Calculated properties

DFT (LDA) gives Ga₅AgS₈ (F4̄3m, cubic) a cell volume per atom of 18.6 Å^3/atom. DFT-r2SCAN predicts that RbNaH₂ (Amm2, orthorhombic) has a theoretical density of 2.222 g cm⁻³, an average nearest-neighbor distance of 2.478 Å, a cell length a of 6.513 Å, a cell length b of 11.47 Å, a unit-cell parameter c of 6.628 Å and an avg. distance from Na to its 6 NNs of 2.644 Å. DFT (LDA) predicts that Ca₂SnPtO₆ (C2/m, monoclinic) (remark: doubtful) has an electron effective mass m* of 1.17 m_0. MS-PBEl gives V₃WAl₂C₂ (P3m1, trigonal) a cell volume per atom of 12.3 Å^3/atom. DFT-PBEsol predicts that SnSiGe5C (Cm) has an E_form of 0.29 eV per atom. TM predicts that Tl₂SCl₄IBr (I4mm, tetragonal) (cell parameters taken from Cs₂SCl₄IBr) has a calculated direct gap Eg,dir of 1.554 eV. DD-RSH-CAM predicts that Ge₂N₂O (Cmc2₁, orthorhombic) has a calculated direct gap Eg,dir of 5.882 eV. optB88-vdW predicts that TiNi₂Si (Fm3̄m, cubic) has a softest optical mode frequency at q = 0 (negative if unstable) of 109.5 1/cm.